DFT results

DFT-PBE gives a neutral Zn monovacancy (site 1 of 2) in Zn2GeSiN4 [Pc, monoclinic] (32-atom cell) a cell spin magnetic moment of 2 μ_B and a largest local magnetic moment (spin contribution) of 0.282 μ_B. DFT-PBEsol gives the (11-20) surface of CdSnSb2 [R3m] (7.1 Å film) a density of states within about 0.2 eV of the Fermi energy of 0.550 states/eV per atom.